| crystal | space group | case | functional | Debye temperature derived from elastic moduli [K] | experiment |
|---|---|---|---|---|---|
| rhombohedral Sc3AlO6 | No. 148 | - | PBEsol | 719.5 | - |
| rhombohedral Sc2MoGa3 | No. 166 | - | PBEsol | 415.4 | - |
| rhombohedral La2CuZn | No. 160 | - | rVV10 | 191.6 | - |
| trigonal Sn2GeSi5 | No. 156 | - | PBEsol | 367.4 | - |
| AlBN2 | Pmc21 | - | PET-OMAD-S (machine-learned potential) | 1147 | - |
| Nb5Zn | Cmmm | - | PBEsol | 326.4 | - |
| orthorhombic Ta2W3C5 | No. 38 | - | PBEsol | 578.1 | - |
| tetragonal Al2SiTe | No. 122 | - | PBEsol | 330.6 | - |
| monoclinic Gd2Si2O7 | No. 12 | - | r²SCAN | 446.9 | - |
| orthorhombic Au2GaAlO4 | No. 51 | - | PBEsol | 381.5 | - |
| cotunnite-type PbBr2 | - | at a pressure of 2 GPa | PBEsol | 139.0 | - |
| tetragonal MgAgCu2 | No. 123 | - | PBEsol | 319.7 | - |
| LiNbO3-type MgSiO3 | - | - | PBEsol | 990.6 | MgSiO3 (enstatite, Pbca): Debye temperature 731 K (298 K, from elastic constants, from room-temperature elastic moduli) |
| cubic Cd3PbS4 | No. 221 | - | MACE-MPA-0 (machine-learned potential) | 254.3 | - |
| cubic HfZnNiAl | No. 216 | - | PBEsol | 312.9 | - |
| TiCoAl | I4mm | - | LDA | 521.3 | - |